Calculated properties

Compound, System, Functional, Remark, Result
dissociation of adsorbed CNH into adsorbed CN and H on the N/Ti-terminated TiN(100) surface, -, rev-vdW-DF2, this method missed its lab check, "ETS − EIS, with the adsorbed reactant as initial state 0.75 eV"
Si4O5N2/Si(001), O atom (bonded to 2 Si at 1.61 to 1.62 Å with an angle of 148°; 3.0 Å from the defect's centre; 2.6 Å into the amorphous Si4O5N2 from the interface) at an N dangling bond (backed by two Si) with S in place of the N (charge 0; 4.8 Å into the amorphous Si4O5N2 from the interface) in a stack, r2SCAN ΔSCF on HSE06 geometries, atoms' shifts narrowly missed their lab check; one small model of the interface, ΔEB(O 1s) referenced to the average line position inside the a-Si4O5N2 layer without the defect -0.26 eV